compound  case  functional  remark  Fermi-referenced Cu 2p3/2 XPS binding energy calibrated to a single measured peak [eV]  copper 2p3/2 core-electron binding energy shift (ΔCEBE) from the same level in the substrate [eV]
adsorbate-free Cu(111)  surface Cu atom (bonded to 9 Cu, and to P of the adsorbate; 0.1 Å above the adsorbate-free surface's top heavy atom) beside intact adsorbed PH3, surface coverage 1.14 nm⁻²  RPBE ΔSCF on r2SCAN+rVV10 geometries  its lab check passed, but had no case like this  933.18  0.37